First-principles data

Q: What does ωB97X-D3(BJ) give for gaseous FeI(CO)2⁺ (quintet, cation of: dicarbonyliodoiron)?
A: The R_Fe–I is 2.401 Å, the centre-to-ligand Fe–C distance is 2.116 Å, the C–Fe–C interatomic angle is 138 deg and the ∠C–Fe–I is 111 deg.

Task: estimate the ωB97X-D3(BJ) result for gaseous FeI(CO)3 (name: tricarbonyliodoiron) (remark: a ground state's spin is unsure).
Answer: R_Fe–I 2.528 Å, length of the shortest bond between central Fe and ligand C 1.794 Å, maximum centre-to-ligand Fe–C distance 1.859 Å, C-Fe-C bond angle (min.) 94 deg, max. bond angle C-Fe-C 173 deg and smallest C–Fe–I valence angle 86 deg